Q: What does r²SCAN give for zinc orthostannate (21-31) [R-3] (remark: perhaps lowered by a distortion)?
A: The surface energy is 1.1 J/m2.

Task: estimate the r²SCAN result for ScTi16Fe15 [Fm-3m].
Answer: net magnetic moment 0.2 μB/atom

Q: What does r²SCAN+rVV10 give for PdAu2 [C2/m]?
A: The density is 16.97 g/cm³, the energy above competing phases is 4 meV/atom, the cohesive energy is 4.12 eV/atom and the states at Fermi level is 0.31 per eV per atom.

Q: What does r²SCAN+rVV10 give for barium metavanadate [C222]?
A: The density is 4.00 g/cm³, the energy above competing phases is -9 meV/atom and the cohesive energy is 6.11 eV/atom.

Q: What does r²SCAN give for the (201) surface of LiRu2O6 [P42/mnm]?
A: The work function is 6.5 eV.

Task: estimate the r²SCAN result for ZrTaAs [I4/mmm].
Answer: formation energy -0.9 eV/atom

Q: What does r²SCAN give for YRh4Ga3 [R-3m]?
A: The elongation of the equilibrium shape is 1, the flatness of the equilibrium shape is 1.029, the share of the equilibrium shape on its main form of face is 39 %, the mean surface energy of the equilibrium shape is 1.51 J/m², the formation energy of a 5 nm particle is -0.614 eV per atom and the sphericity of the equilibrium shape is 0.95.

Q: What does r²SCAN give for reidite-type hafnium silicate?
A: The elongation of the equilibrium shape is 1, the flatness of the equilibrium shape is 1.32, the share of the equilibrium shape on its main form of face is 20 %, the mean surface energy of the equilibrium shape is 1.549 J/m², the formation energy of a 5 nm particle is -3.279 eV per atom and the sphericity of the equilibrium shape is 0.95.